Computed values

Nb4NiInC2 (P-6m2), (11-20) surface, 7.8 Å film by PBEsol => specific surface energy 2.61 J/m2
(11$\bar{2}$0)-oriented Co$_3$Fe surface (R$\bar{3}$m), d$_{slab}$ = 4.9 Å by r2SCAN => specific surface energy 2.55 J/m2
ZrMoSi (Pnma), (100) surface, 10.4 Å film by PET-OMat-S (machine-learned potential) => specific surface energy 2.64 J/m2
(100)-oriented Be$_4$CdTe$_5$ surface (I$\bar{4}$m2), d$_{slab}$ = 4.1 Å by HISS+SOC (remark: doubtful: it includes the strain energy of another functional's geometry) => specific surface energy 0.29 J/m2
NaGaO2 (I-42d), (110) surface, 7.3 Å film by PBEsol => specific surface energy 1.13 J/m2
(110)-oriented CoPtW surface (Imm2), d$_{slab}$ = 10.9 Å by r²SCAN+rVV10 (remark: doubtful: it includes the strain energy of another functional's geometry) => specific surface energy 2.79 J/m2
(101)-oriented GaRu$_2$Sc$_3$ surface (P4/mmm), d$_{slab}$ = 12.2 Å by r2SCAN => specific surface energy 2.07 J/m2
AgAl8 (I4/mmm), (110) surface, 12.1 Å film by EAM (force field) => specific surface energy 0.96 J/m2
(100)-oriented PdPtZr$_6$ surface (I4/mmm), d$_{slab}$ = 9.3 Å by HSE12s (remark: doubtful: it includes the strain energy of another functional's geometry) => specific surface energy 1.64 J/m2
(001)-oriented Ga$_2$Ni$_8$Sb surface (C2/m), d$_{slab}$ = 16.4 Å by r2SCAN => specific surface energy 2.09 J/m2
(101)-oriented F$_4$LiY surface (I4$_1$/a), d$_{slab}$ = 9.3 Å by r2SCAN (remark: doubtful: the cell's symmetry or starting geometry may have kept it from a lower structure) => specific surface energy 1.15 J/m2
(10$\bar{1}$0)-oriented Al$_3$CuIr$_2$Ru$_2$ surface (R$\bar{3}$m), d$_{slab}$ = 4.9 Å by PET-OMat-S (machine-learned potential) => specific surface energy 2.34 J/m2
Sr2Pt2Sn (C2/c), (010) surface, 8.9 Å film by PBEsol => specific surface energy 1.03 J/m2
Y5Ir2 (C2/c), (001) surface, 7.1 Å film by LDA (remark: doubtful: it includes the strain energy of another functional's geometry) => specific surface energy 1.48 J/m2
(010)-oriented GeSi$_2$Ti$_2$V surface (Cmmm), d$_{slab}$ = 10.7 Å by PET-OMat-S (machine-learned potential) => specific surface energy 0.96 J/m2
(100)-oriented AgNa$_2$O$_4$P surface (I$\bar{4}$2m), d$_{slab}$ = 12.1 Å by r2SCAN => specific surface energy 0.87 J/m2